Task: estimate the vdW-DF3-opt2 result for the (101) surface plane of BaCaGa (P4/nmm) (t_film = 12.9 Å).
Answer: N(E) within ~0.2 eV of EF 1.623 states/eV per atom

Task: estimate the r2SCAN result for Ag₃Cu (R-3m).
Answer: formation enthalpy 0.08 eV/atom

Q: What does HSE06 give for a neutral Sn vacancy in Ca2SnS4 (Pbam) (28-atom cell)?
A: The computed maximum gap around the Fermi energy is 0.514 eV, the computed highest occupied to lowest unoccupied eigenvalue gap is 0.198 eV, the net spin magnetisation per cell is 4 μB and the maximum local spin moment is 0.649 μB.
As measured, undoped Ca2SnS4 (orthorhombic) has a band gap of 2.32 eV.

Task: estimate the PET-OMAD-S (machine-learned potential) result for ScHf2Zr4 (R-3m).
Answer: Voigt–Reuss–Hill shear modulus 30.78 GPa, polycrystalline Young's modulus (Hill) 82.17 GPa, elastic stiffness constant C11 123.2 GPa, elastic stiffness constant C12 63.53 GPa, elastic stiffness constant C13 56.17 GPa and elastic stiffness constant C33 148.3 GPa

Task: estimate the PBEsol result for GdPd₂Si (Pnma).
Answer: a-axis lattice constant 7.321 angstrom, unit-cell parameter b 6.891 angstrom, c 5.502 angstrom, density 9.528 g/cc, average nearest-neighbor distance 2.596 angstrom and minimum nearest-neighbour distance 2.477 angstrom

Q: What does r2SCAN+D3(BJ) give for the (010) surface plane of Ag₄Al₃ (Cm) (t_film = 7.4 Å)?
A: The computed energy band gap is 0.00 eV.

Q: What does HSE06 give for the (11-20) surface plane of TiRhGe (P6₃/mmc) (t_film = 8.6 Å)?
A: The computed energy band gap is 0.00 eV.

Q: What does LDA give for Ba4SeTe3 (Cmmm) (remark: doubtful)?
A: The electron band mass is 0.38 m_0.